formula & case & theory & remark & result \\
\hline
SiO₂(101) (α-cristobalite, single SiOH: 4.9 nm⁻²) & C atom (in C6H19GaHfN3O2; bonded to 3 H and N; one of 6 alike) of the adsorbed product of the step Ga-O-H* + Hf(NMe2)4 → Ga-O-Hf(NMe2)3* + HNMe2 (earlier: GaMe3 binds at O-H and loses Me as CH4, then H2O replaces the grafted group's Me with OH, releasing CH4 (twice)), adsorption density 0.61 nm⁻² & PBEsol ΔSCF on r²SCAN+rVV10 geometries & its lab check passed, but had no case like this; the product may have lower forms & C 1s XPS peak position on a binding-energy scale zeroed at the adsorbate-free surface's vacuum level and calibrated with one measured line 291.14 eV \\
amorphous InGaZnO₄ & Ga atom (bonded to 5 O; 2.99 Å from the defect) at interstitial H (charge +1; as a hydroxyl; nearest metals In at 2.4 Å, Zn at 2.5 Å, Zn at 2.6 Å, In at 2.6 Å and Ga at 2.7 Å) & LAK on r²SCAN geometries & such values missed their lab check; a learned potential made the glass & ⁷¹Ga NMR quadrupolar coupling parameter C_Q -18.2 MHz \\
m-HfO₂ & F-N pair (F_O–Nᵢ), lowest-energy structure taken separately for each charge & r2SCAN meta-GGA & not checked against measurements & algebraically smallest eigenvalue of Pij, the elastic dipole tensor, in the 0 charge state (positive if the crystal expands) 2.7 eV; middle principal value of the elastic dipole tensor Pij at q = 0 (positive = expands the crystal) 8.7 eV; largest principal value of the elastic dipole tensor in charge state 0 (positive for lattice expansion) 11.2 eV \\
Si(100)(2×1)-Cl, one Cl atop each dimer atom & etch step (*Si)2(*SiCl)SiCl + HCl(g) → (*Si)2SiCl2 + *SiHCl (HCl breaking the Si-Si dimer bond), 1.18 nm² supercell & RPBE//r²SCAN+rVV10 & not checked against measurements & energy of adsorption before the reaction step (negative if bound) 0.04 eV; reaction energy referenced to the separated reactants 0.84 eV \\
CHCHO_ads on molybdenum (321) & - & optB88-vdW//rev-vdW-DF2 & the same calculation in rev-vdW-DF2 missed its lab check & E_form (ref. CH₄(g), H₂O(g), H₂(g)) 0.65 eV \\